DFT results

Task: estimate the DFT (PBEsol) result for a BaPd2Al5(0 1 0) slab in Immm, No. 71 (14.6 Å slab).
Answer: electronic density of states near the Fermi level (within about 0.2 eV) 0.462 states/eV per atom